Computed values

r2SCAN+rVV10 predicts that (001)-oriented polar orthorhombic Hf0.5Zr0.5O2 (space group Pca2_1) between short-circuited titanium-terminated TiN(111) electrodes (8 cation planes thick, ordered alloy, rock-salt TiN strained to fit the film, abrupt single-domain model, polarization counted from cubic fluorite, with 1/2 F added for each outermost cation at its top interface, polarized toward the top interface, at the interface that the polarization points toward) (remark: not checked against measurements; the film reconstructed here) has an interfacial separation (outermost film cations to first electrode plane) of 2.65 angstrom, a buckling of the interfacial electrode plane of 0.25 angstrom, a net Bader charge on the half of the electrode adjacent to the interface of 6.78 e/nm², a mean Bader charge q_Bader of the film's outermost F of -0.82 e, a mean Bader charge q_Bader of the film's outermost O of -1.41 e and a maximum height of the film's F atoms above its outermost cation plane of 1.46 angstrom. r2SCAN+rVV10 predicts that a short-circuited metal-ferroelectric-metal capacitor of P4mm BaTiO3(001) with RuO2-terminated SrRuO3(001) as the metal (17 cation planes thick, ending in BaO, cubic perovskite SrRuO3 strained to fit the film, abrupt single-domain model, with La in place of all the outermost cations at its top interface, polarized away from the top interface, at the interface that the polarization points toward) (remark: not checked against measurements) has an interfacial separation (outermost film cations to first electrode plane) of 1.95 angstrom, a buckling of the interfacial electrode plane of 0.01 angstrom, a net Bader charge on the half of the electrode adjacent to the interface of -2.26 e/nm², a mean Bader charge q_Bader of the film's outermost O of -1.19 e and a maximum height of the film's O atoms above its outermost cation plane of -0.14 angstrom. r2SCAN+rVV10 gives a short-circuited W(110)/Hf0.5Zr0.5O2(001)/W(110) capacitor with a polar Pca2_1 film (8 cation planes thick, ordered alloy, bcc W strained to fit the film, abrupt single-domain model, polarization counted from cubic fluorite, with 1/2 O removed for each outermost cation at its top interface, polarized toward the top interface, at the interface that the polarization points toward) (remark: not checked against measurements; the film reconstructed here) an interfacial separation (outermost film cations to first electrode plane) of 2.47 angstrom, a buckling of the interfacial electrode plane of 0.28 angstrom, a net Bader charge on the half of the electrode adjacent to the interface of -2.57 e/nm², a mean Bader charge q_Bader of the film's outermost O of -1.28 e and a maximum height of the film's O atoms above its outermost cation plane of 0.77 angstrom. r2SCAN+rVV10 predicts that a short-circuited Mo(110)/Hf0.5Zr0.5O2(001)/Mo(110) capacitor with a polar Pca2_1 film (8 cation planes thick, ordered alloy, bcc Mo strained to fit the film, abrupt single-domain model, polarization counted from cubic fluorite, with Nb in place of all the outermost cations and 1/2 O added for each outermost cation at its top interface, polarized away from the top interface, at the interface that the polarization points toward) (remark: not checked against measurements; the film reconstructed here) has an interfacial separation (outermost film cations to first electrode plane) of 2.59 angstrom, a buckling of the interfacial electrode plane of 0.30 angstrom, a net Bader charge on the half of the electrode adjacent to the interface of 0.47 e/nm², a mean Bader charge q_Bader of the film's outermost O of -1.26 e and a maximum height of the film's O atoms above its outermost cation plane of 1.11 angstrom.